According to RPBE//rev-vdW-DF2, transfer of the cyclic CCHCHCHCH ligand from adsorbed Mo(cyclo[CCHCHCHCH])(CO)₂(NO) to the Mo(321) surface, giving Mo(CO)₂(NO)* and cyclo[CCHCHCHCH]* (remark: this method puts whole depositions too far uphill) has a reaction energy at infinite separation of the adsorbed species of -0.73 eV.
At the optB88-vdW//rev-vdW-DF2 level, the reaction Ru(C2H5)Cp(CO)* → RuCp(CO)* + C2H5* on Ru(0001) (remark: this method puts whole depositions too far uphill) shows a reaction energy at infinite separation of the adsorbed species of -0.59 eV.